Simulation summary

OH-terminated amorphous SiO$_2$ (4.1 OH/nm²), reaction O-H* + SiH3(NSi2H6) → O-SiH2(NSi2H6)* + H2 (first ligand exchange), 1.45 nm² surface cell | transition-state theory on rev-vdW-DF2//r2SCAN+rVV10 (remark: r2SCAN+rVV10 missed its lab check on barriers; one patch of a glass that a learned potential made) | log10 of the surface reaction rate constant in s⁻¹, starting from the adsorbed state, at 300 °C 0.1 | log10 of the surface reaction rate constant in s⁻¹, starting from the adsorbed state, at 400 °C 1.8
fluorine-on-oxygen substitutional defect in InGaZnO$_4$ (amorphous, low density, 5.24 g/cm³), threefold O site in the pristine host, with Ga at 1.82 Å and In at 2.15 and 2.19 Å | HISS (remark: a learned potential made the glass; not checked against measurements; one site in one model; includes a lasting rearrangement of the glass) | (+/-) CTL below the CBM -0.42 eV